According to DFT-PBE, the (100) surface of IrCuAl4 [I422] (12.2 Å film) has a D(E) averaged from about 0.2 eV below to about 0.2 eV above EF of 0.407 states/eV per atom. At the DFT (LDA) level, the (10-11) surface of rhombohedral bismuth [R-3m] (11.3 Å film) (remark: doubtful) shows a D(E) averaged from about 0.2 eV below to about 0.2 eV above EF of 0.139 states/eV per atom. According to DFT-PBEsol, the (110) surface of CsCl-type MgRh [Pm-3m] (6.5 Å film) has a D(E) averaged from about 0.2 eV below to about 0.2 eV above EF of 0.995 states/eV per atom. According to RPBE, the (110) surface of HfTiSi4 [F222] (8.5 Å film) has a D(E) averaged from about 0.2 eV below to about 0.2 eV above EF of 0.600 states/eV per atom.